First-principles data

We ran hybrid DFT (HSE06) on threefold F beside Y in HfO2, 2 nm on 1.4 nm of SiO2 with a dipole of +0.2 V and found that its binding energy is 0.541 eV.